Cl-terminated Si(100)-(2×1), one Cl per surface dimer atom, inhibitor layer of aniline (bound by aniline + Cl* → C6H6N* + HCl), surface cell area 1.18 nm²; HSE06-D3(BJ)//r2SCAN+rVV10 (remark: r2SCAN+rVV10 missed its lab check on layers' densities and losses; this layer may not form); θ_sat, until sites run out or further molecules gain over 0.5 eV less than the first: 3.4 molecules per nm²
adsorbed AlH3 on Al-terminated RuAl(100); rev-vdW-DF2; ZPE change on adsorption: 0.11 eV; net Bader charge of the adsorbate: -0.41 e; work function shift on adsorption at 1 adsorbate per 1.07 nm²: 0.48 eV; highest adsorbate normal-mode frequency (harmonic approximation): 1811 cm^-1
In-Zn-O in the amorphous phase (In:Zn at. ratio 1:5), H atom (neighbours Zn at 1.71 Å (which has 3 O), Zn at 1.72 Å (4 O); nearest O at 2.35 and 2.70 Å) at an O vacancy holding two H (charge +1; as two H on metals; the missing O was bonded to 4 Zn; nearest metals Zn at 1.8 Å, Zn at 1.9 Å, Zn at 2.3 Å, Zn at 2.4 Å and Zn at 3.1 Å); DFT (r2SCAN) (remark: a learned potential made the glass; the structure isn't a minimum in HSE06; this form is never the stable one in HSE06); s contribution to the local spin moment in the PAW sphere: 0.120 electrons
asymmetric 48.2° grain boundary (5 -7 1)/(-1 -1 1) (Σ15) in fcc Ir; PBEsol+SOC + Landauer transport (remark: the same calculation in r2SCAN missed its lab check); areal resistance: 0.621 fΩ m²; mean electron reflection probability for incidence from the (5 -7 1) grain: 55.3 %; mean electron reflection probability for incidence from the (-1 -1 1) grain: 52.2 %; area-normalised Landauer conductance, G/A: 0.8659 ×10¹⁵ S/m²
CO on hydroxyl-covered rutile SnO2 (110) with μ1-OH and bridging OH densities of 4.7 and 4.7 nm⁻², respectively, undissociated, 0.78 molecules/nm²; r2SCAN+rVV10; shortest non-bonded adsorbate C to surface H distance: 2.18 angstrom; largest adsorption-induced change in C-O bond length: -0.001 angstrom
β-Si3N4 (P63/m), P on Si's site next to a vacancy of N, charge -3, spin 1/2, on the N site with 3 Si at a mean 1.74 Å, about Cs symmetry, nucleus: Si with 4 N at 1.62 to 1.77 Å, 3.41 Å from the atom with the most spin; r2SCAN on HSE06 geometries (remark: its atoms moved far from the named sites); ∫(ρ↑ − ρ↓) dV over the atom's Voronoi cell: -0.001 electrons
Σ59 (553)[1-10] symmetric tilt grain boundary in diamond-cubic Ge; hybrid DFT (HSE06) (remark: not checked against measurements; may depend on the cell's size); separation work: 2.10 J m-2
H-transfer step from adsorbed HCHO to the Mo(110) surface, HCHO* → HCO* + H*; harmonic transition-state theory on r2SCAN+rVV10//rev-vdW-DF2 (remark: the same calculation in rev-vdW-DF2 missed its lab check on barriers); log10 of the forward rate constant in s⁻¹ at 200 °C: 9.7; log10 of the forward rate constant in s⁻¹ at 300 °C: 10.3; log10 of the forward rate constant in s⁻¹ at 400 °C: 10.8; log10(k_rev/s⁻¹) at 300 °C, per site at unit coverages: 5.0; log10 of the reactive sticking probability at 300 °C: 0.0
amorphous InGaZnO4 with 6.9×10¹⁴ OH/cm², reaction O-H* + O-AlMeCl* → (O)2AlCl* + CH4 (later ligand exchange; following O-H* + AlMe2Cl → O-AlMeCl* + CH4; the grafted Al is bonded to one O and one OH of the surface), 1.16 nm² supercell; ωB97M-V//r2SCAN+rVV10 (remark: not checked against measurements; one patch of a glass that a learned potential made); ΔE to the non-interacting products (reaction energy): 0.56 eV; ΔE_rxn (separated products, best site found): 0.11 eV; reaction energy, final state = products on the surface before desorption: 0.37 eV; desorption energy E_des (gaseous product): 0.19 eV
gas-phase reaction SiH3(NMe2) → SiH(NMe2) + H2; transition-state theory on r2SCAN-D4//PBE0-D3(BJ) (remark: not checked against measurements); log10 of the HPL rate constant k∞ in s⁻¹ at 200 °C: -12.9; log10 of the HPL rate constant k∞ in s⁻¹ at 300 °C: -8.3; log10 of the HPL rate constant k∞ in s⁻¹ at 400 °C: -5.0
oxidation of the Si-Si bond in the silicon cluster model Si(SiH3)2(OH)-SiH3 by H2O2 in aqueous solution, concerted oxidation pathway, an alternative to the lowest one located, 2 additional explicit waters, etchant concentration 1 mol/L; PBE0-D3(BJ)/SMD//B3LYP-D4 (remark: this method missed its lab check); ΔG‡ at 25 °C (maximum rise in G from the reactants or any prior minimum): 99.1 kJ/mol
gas-phase dissociative electron attachment e⁻ + 1-C4H8 → C2H5⁻ + C2H3, parent molecule: 1-butene; PBE0-D3(BJ)//ωB97X-D3(BJ) (remark: not checked against measurements); thermodynamic threshold (T = 0 K): 4.51 eV
gaseous InH3(OH2), name: aquatrihydridoindium; ωB97X-D3(BJ); minimum In–H distance between central atom and ligand: 1.721 angstrom; max. central atom-ligand distance d(In-H): 1.732 angstrom; In–O interatomic distance: 2.431 angstrom; min ∠H-In-H: 118 °; largest hydrogen–indium–hydrogen bond angle: 120 °; min ∠H-In-O: 92 °
amorphous TiO2 with 4.1 OH per nm², tetrakis(dimethylamido)hafnium adsorbed on a full inhibitor layer of ethanol (bound by EtOH + OH* → C2H5O* + H2O; 4.1 per nm²), less one molecule per cell,, 1.46 nm² cell, gas at 10 Pa; transition-state theory on optB88-vdW//r2SCAN+rVV10 (remark: not checked against measurements; one patch of a glass that a learned potential made; with estimated vibrations); log10 θ_eq of the intact molecule at 250 °C, neglecting reactions: -1.7
bare Si0.5Ge0.5(001)-2×1 surface, epitaxially strained to silicon (−2.0%), reaction SiH2Cl2(g) → SiHCl2* + H* (dissociative adsorption) at the two atoms of one dimer (bare Si and bare Si), 2.36 nm² supercell; r2SCAN+rVV10 (remark: one random arrangement of the alloy); change in activation energy on including ZPE, with the adsorbed state as the initial state: -0.02 eV; zero-point energy correction to the transition-state energy relative to the separated reactants: -0.01 eV; zero-point vibrational energy (ZPVE) correction to the adsorption energy of the reactant before it reacts: 0.01 eV; ZPE(product) − ZPE(separated reactants): 0.02 eV
elementary step CH2CHCHCH* → CHCHCHCH* + H* at the N/Ti-terminated (100) surface of TiN; optB88-vdW//rev-vdW-DF2 (remark: the same calculation in rev-vdW-DF2 missed its lab check); barrier height from the adsorbed reactant to the transition state: 1.47 eV
decomposition of adsorbed MoO(OH) to adsorbed MoO2 and adsorbed H on the silicon-terminated (10-11) face of hexagonal MoSi2; optB88-vdW//rev-vdW-DF2 (remark: the same calculation in rev-vdW-DF2 missed its lab check); barrier height from the adsorbed reactant to the transition state: 0.65 eV
electron-induced loss of a singly charged chlorine cation from gas-phase MoF3Cl2 leaving neutral MoF3Cl and 2 free electrons; B2GP-PLYP-D3(BJ)//ωB97X-D3(BJ) (remark: not checked against measurements); thermodynamic threshold (T = 0 K): 15.39 eV
RhAl (rhodium aluminide) (Pm-3m), free-standing [110] NW (diameter 1.52 nm), Al29Rh29 per period, 58 atoms in total; DFT (r2SCAN); bond deficit of the ideal cut normalised to the bulk bond count (r_cut = 3.09 Å): 18 %; ratio of undercoordinated to total atoms N_uc/N_tot for the ideal bulk truncation: 55 %
Rh substituting for Ta in amorphous TaN, avg. over sites; DFT (r2SCAN) (remark: not checked against measurements; a learned potential made the glass); E_f of the substitutional defect relative to bulk Rh and bulk Ta: 2.03 eV
12-formula-unit anatase TiO2 cell containing 2 Er_Ti and 1 oxygen vacancy (V_O), minimum-energy configuration among those examined, symmetry P1, at zero applied stress, ideal anatase axes ordered a ≤ b; DFT (PBEsol) (remark: the same calculation in PBEsol on the r2SCAN+rVV10 structure missed its lab check); electronic contribution to the permittivity along a: 5.80; ε_∞ along b: 5.25; high-frequency dielectric constant along c: 5.33
Cu2O(100) with 5.6 bridging OH per nm² (a model of copper's native oxide), carrying the product of Mo(CO)6 → Mo(CO)5* + CO, reaction Mo(CO)5* + H2 → Mo(CO)5(H2) (which leaves the surface), surface cell area 1.43 nm², p = 10 Pa; transition-state theory on rev-vdW-DF2//r2SCAN+rVV10 (remark: not checked against measurements; an upper limit); Arrhenius activation energy referenced to the adsorbed state at 250 °C: 0.70 eV; log10(k/s⁻¹) from the adsorbed state at 250 °C: 4.1; decadic logarithm of the reverse reaction rate constant, k in s⁻¹, at 250 °C: 10.0; log10 of the reactive sticking coefficient at 250 °C: -8.1
O-atom transfer Ru(C6H6)(g) + N2O(g) → RuO(C6H6)(g) + N2(g); ωB97X-D3(BJ) (ωB97X-V for some structures); ΔS‡(298 K, 1 bar) relative to separated reactants on the singlet surface: -152.3 J/(mol K); zero-point vibrational energy contribution to the enthalpy of activation from separated reactants along the singlet path: 2.8 kJ/mol
amorphous In-Ga-Zn oxide (In:Ga:Zn = 10:1:1), Ga atom (bonded to 4 O; 3.28 Å from the defect) at an O vacancy holding two H (charge +2; as one H on metal and a hydroxyl; the missing O was bonded to 3 In; nearest metals In at 1.8 Å, In at 2.3 Å, In at 2.3 Å, In at 3.2 Å and In at 3.6 Å); LAK on r2SCAN geometries (remark: such values missed their lab check; a learned potential made the glass); C_Q(⁷¹Ga): -9.4 MHz
gaseous CoCl2(OH)⁻, quartet, anion of: dichloro(hydroxo)cobalt; ωB97X-D3(BJ); stockholder (Hirshfeld) charge on Co: 0.27 e; Hirshfeld charge q(Cl) per atom: -0.45 e; OH group charge (Hirshfeld): -0.36 e; Hirshfeld atomic spin population of cobalt: 2.67; Hirshfeld spin population on each Cl atom: 0.09; integrated spin density on the OH ligand (Hirshfeld partitioning): 0.15
a-In–Ga–Zn–O with cation ratio In:Ga:Zn = 1:2:1, Ga atom (neighbours O at 1.84, 1.87 and 1.95 Å; nearest metal Zn at 2.94 Å; 1.9 Å from the defect) with the most spin in its sphere at an O vacancy (charge +1; the missing O was bonded to 3 Ga; nearest metals Ga at 1.8 Å, Ga at 1.9 Å, Ga at 2.1 Å, Zn at 2.7 Å and Ga at 3.6 Å); DFT (r2SCAN) (remark: a learned potential made the glass; this form is never the stable one in HSE06); s contribution to the local spin moment in the PAW sphere: 0.139 electrons; p contribution to the atom's net spin in its projector augmented-wave (PAW) sphere: 0.126 electrons; n_d↑ − n_d↓ in the atom's PAW sphere: 0.006 electrons
wurtzite Al0.83Sc0.17N with Ga on 33.3% of the cation sites, stress-free, one quasi-random Al24Ga16Sc8N48 cell, uniform polarization reversal through the layered hexagonal structure; r2SCAN+rVV10; saddle-point volume per cation site: 21.43 Å3; c/a ratio at the saddle point: 1.295; calculated energy band gap (at the transition state): 2.7 eV
TiCl4 on clean monoclinic HfO2(001), coverage 0.95 per nm², reacted: split into TiCl3 (on Hf and O) and Cl (on Hf), 1 Ti-Cl bond opened; r2SCAN+rVV10 (remark: not checked against measurements; the surface is metastable, as it has a lower form; other products may be lower); energy of reactive adsorption from the gas phase, negative for exothermic adsorption: -4.24 eV
gas-phase reaction AlHF2 → AlF2 + H; rev-vdW-DF2//PBE0-D3(BJ) (remark: not checked against measurements); reaction enthalpy at 298 K: 346.2 kJ/mol
a-SiO2 functionalized with OH at 4.1 groups/nm², C atom (in a molecule with no bond to the surface; bonded to 3 H and C) of intact adsorbed RuCpEt(CO)2, adsorbed at an areal density of 0.69/nm²; r2SCAN+rVV10 (remark: one small patch, and a learned potential made the glass; the surface is metastable, as it has a lower form); min. C-H bond distance: 1.09 angstrom; largest bond length d(C–H): 1.10 angstrom; internuclear distance of the carbon-carbon bond: 1.52 angstrom; z − z(top heavy atom of the adsorbate-free surface): 1.4 angstrom
hcp Ru (P63/mmc), Zr on Ru's site next to a vacancy of Ru, in the lowest form on its migration path; DFT (r2SCAN) (remark: a rival form or path lies close; the same calculation in PBEsol missed its lab check); relaxation volume: 2.5 Å3
P6_3mc ZnO with a substitutional Si_Zn concentration of 5.9×10²⁰ cm⁻³ (1.39% of Zn sites), periodically repeated neutral dopants, lattice constants fixed at the undoped r2SCAN values, no SOC; DFT (r2SCAN) (remark: the same calculation in HSE06 missed its lab check); calculated dopant-induced band-gap change ΔE_g between host-derived band edges: -0.053 eV